DFT results

Formula & Symmetry & System & Method & Result \\
\hline
tetragonal BSi₂As & #122 & biaxially strained by -1.5% in the (001) plane & DFT-r2SCAN & strain energy 5.584 meV/atom; average in-plane stress (tensile positive) -3.740 GPa \\
stannite-type Cu₂HgGeS₄ & - & biaxially strained by -0.5% in the (110) plane & GAM & strain energy 0.470 meV/atom; average in-plane stress (tensile positive) -0.547 GPa \\
B2 VRu & - & biaxially strained by +1% in the (110) plane & PET-OMat-S (machine-learned potential) & strain energy 2.567 meV/atom; average in-plane stress (tensile positive) 3.011 GPa \\
cubic zinc telluride & - & biaxially strained by +0.75% in the (111) plane & MS2 & strain energy 0.922 meV/atom; average in-plane stress (tensile positive) 0.781 GPa \\
PdCoO₂ delafossite & - & ε_[0001] = +1.5%, uniaxial & DFT-PBEsol & strain energy 3.200 meV/atom; uniaxial stress (+ tensile, − compressive) 6.854 GPa \\
tetragonal GaAlN₂ & #123 & biaxially strained by -2% in the (100) plane & DFT-r2SCAN & strain energy 15.31 meV/atom; average in-plane stress (tensile positive) -13.98 GPa \\
cubic cadmium(II) sulfide & #216 & ε_[110] = +1%, uniaxial & DFT-r2SCAN & strain energy 0.336 meV/atom; uniaxial stress (+ tensile, − compressive) 0.481 GPa \\
rhombohedral Zn₂SnSiO₆ & #146 & biaxially strained by +2.4% in the (112̄0) plane & CHGNet 0.3.0+D3(BJ) (machine-learned potential) & strain energy 9.010 meV/atom; average in-plane stress (tensile positive) 5.859 GPa \\
magnesium aluminum oxide spinel & #227 & biaxially strained by -3% in the (110) plane & PET-OMAD-S (machine-learned potential) & strain energy 20.94 meV/atom; average in-plane stress (tensile positive) -12.05 GPa \\
tetragonal SnSi₆C & #111 & biaxially strained by -1.2% in the (001) plane & DFT-r2SCAN & strain energy 3.243 meV/atom; average in-plane stress (tensile positive) -2.339 GPa \\
cubic HfIn₃N₄ & #221 & +1.6% (110) biaxial strain, out-of-plane dimension fixed & GFN1-xTB (tight binding) & strain energy 6.551 meV/atom; average in-plane stress (tensile positive) 4.242 GPa \\
HfSiO4 & I41/amd & +1.5% uniaxial strain along [001] & SCAN+rVV10 & strain energy 2.788 meV/atom; uniaxial stress (+ tensile, − compressive) 5.788 GPa \\
tetragonal germanium oxide & - & [001], [110] shear strain component = +4.5% & DFT-r2SCAN & strain energy 9.324 meV/atom; shear stress τ 7.138 GPa \\
tetragonal SrCu₂Te₂ & #139 & ε_[100] = +2.4%, uniaxial & BLYP & strain energy 3.379 meV/atom; uniaxial stress (+ tensile, − compressive) 1.657 GPa \\
GaAl3SbAs3 & R3m & -3.6% uniaxial strain along [1-100] & GFN1-xTB (tight binding) & strain energy 4.103 meV/atom; uniaxial stress (+ tensile, − compressive) -2.059 GPa \\
CsAuF6 & R-3m & +1% biaxial strain in the (0001) plane & PET-MAD-S 1.6 (machine-learned potential) & strain energy 0.412 meV/atom; average in-plane stress (tensile positive) 0.345 GPa \\
monoclinic InAl₃AsSb₃ & #8 & biaxially strained by +1% in the (001) plane & DFT-PBEsol & strain energy 1.630 meV/atom; average in-plane stress (tensile positive) 0.903 GPa \\
orthorhombic Hg₃ZnS₂Te₂ & #25 & +2.4% (001) biaxial strain, out-of-plane dimension fixed & Stillinger-Weber (force field) & strain energy 11.16 meV/atom; average in-plane stress (tensile positive) 2.577 GPa \\
rhombohedral CaIn₂PbBr₆ & #146 & ε_[0001] = +3%, uniaxial & r2SCAN+SOC & strain energy 0.963 meV/atom; uniaxial stress (+ tensile, − compressive) 0.284 GPa \\
tetragonal Ga₄BAs₅ & #119 & ε_[100] = -2%, uniaxial & DFT-r2SCAN & strain energy 3.733 meV/atom; uniaxial stress (+ tensile, − compressive) -2.920 GPa \\
trigonal In₅GaP₅As & #156 & biaxially strained by +2% in the (112̄0) plane & GFN1-xTB (tight binding) & strain energy 7.061 meV/atom; average in-plane stress (tensile positive) 2.199 GPa \\
orthorhombic Si₂CN₄ & #41 & [001], [100] shear strain component = +0.75% & MACE-MPA-0 (machine-learned potential) & strain energy 0.179 meV/atom; shear stress τ 0.556 GPa \\
hexagonal LuCuO₂ & #194 & biaxially strained by -0.5% in the (101̄0) plane & MS0 & strain energy 0.936 meV/atom; average in-plane stress (tensile positive) -1.426 GPa \\
orthorhombic Rb₂TeS₂ & #36 & +3% (001) biaxial strain, out-of-plane dimension fixed & DFT (LDA) & strain energy 9.249 meV/atom; average in-plane stress (tensile positive) 1.571 GPa \\